First-principles data

An In atom (bonded to 6 O; 3.87 Å from the defect) at interstitial H (charge +1; as a hydroxyl; nearest metals Ga at 2.5 Å, Zn at 2.6 Å, Zn at 2.7 Å, In at 2.7 Å and Zn at 3.1 Å) in non-crystalline InGaZnO4 was studied in LAK on r2SCAN geometries (remark: such values missed their lab check, which had only other elements; a learned potential made the glass), where its quadrupole coupling constant C_Q of ¹¹⁵In equals -172 MHz.
An In atom (bonded to 6 O at 2.12 to 2.28 Å) in non-crystalline In–Ga–Zn oxide with [In]:[Ga]:[Zn] = 3:1:2 (defect-free, quenched sample 5) was studied in HSE06 on r2SCAN geometries (remark: such values missed their lab check, which had only other elements; a learned potential made the glass), where its quadrupole coupling constant C_Q of ¹¹⁵In equals -110 MHz.
Within LAK on r2SCAN geometries, an In atom (bonded to 5 O; to 6 O without the defect; 2.44 Å from the defect) at an O vacancy holding one H (charge +1; as H on metal; the missing O was bonded to 1 In and 3 Zn; nearest metals Zn at 1.9 Å, Zn at 2.0 Å, Zn at 2.2 Å, In at 2.4 Å and Zn at 3.0 Å) in amorphous InZnO_x (In/Zn = 1/1) (remark: such values missed their lab check, which had only other elements; a learned potential made the glass) is found to have a quadrupole coupling constant C_Q of ¹¹⁵In of 189 MHz.
Within LAK on r2SCAN geometries, an In atom (bonded to 5 O and 1 H; to 6 O without the defect; 2.05 Å from the defect) at an O vacancy holding one H (charge -1; as H on metal; the missing O was bonded to 4 In; nearest metals In at 1.9 Å, In at 2.4 Å, In at 2.7 Å, In at 2.9 Å and In at 3.5 Å) in non-crystalline In–Ga–Zn oxide with [In]:[Ga]:[Zn] = 2:1:1 (remark: such values missed their lab check, which had only other elements; a learned potential made the glass; it may ionize in a larger cell; metals trap two of the electrons, and in HSE06 such forms are almost never as stable as charge +1) is found to have a quadrupole coupling constant C_Q of ¹¹⁵In of -258 MHz.
Within HSE06 on r2SCAN geometries, an In atom (bonded to 4 O; 3.60 Å from the defect) at an O vacancy holding one H (charge +1; as H on metal; the missing O was bonded to 1 Ga and 2 Zn; nearest metals Ga at 1.8 Å, Zn at 2.0 Å, Zn at 2.3 Å, Zn at 2.9 Å and Zn at 3.2 Å) in amorphous In-Ga-Zn oxide (In:Ga:Zn = 5:1:3) (remark: such values missed their lab check, which had only other elements; a learned potential made the glass) is found to have a quadrupole coupling constant C_Q of ¹¹⁵In of -315 MHz.